compound  space group  theory  energy difference ΔE with respect to the P4/mmm phase [meV per atom]
Ba2ZrTiO6  Fm-3m  MACE-MPA-0 (machine-learned potential)  -13.41